Y2HfTiO7 [Cm]; WC; volume 15.3 Å³ per atom
CdZn2Te3 [P3m1]; PBE; calculated band gap 0.70 eV
NaBiTe2 [P3m1]; PBE; calculated smallest direct gap 1.101 eV
GeSi2N4 [Pm]; PET-OMat-S (machine-learned potential); volume 11.3 Å³ per atom
Ni3TeO6 [R3]; PBEsol (remark: not the ground state); lowest optical phonon at the zone centre (negative if imaginary) 160.1 cm⁻¹
YIn2N3 [C2/c], (001) in-plane biaxial strain of -1.5%; PBE0@PBE; calculated smallest direct gap 2.714 eV
zinc-blende CdSe [F-43m], (111) biaxial strain, ε∥ = +1.5%, ε⊥ = 0; PET-OMat-S (machine-learned potential); energy relative to the unstrained cell 4.260 meV/atom; mean in-plane stress, positive in tension 1.458 GPa
YScTa2O8 [P2], -1.6% biaxial strain in the (001) plane; AM05 (remark: doubtful); electron effective mass 3.12 electron masses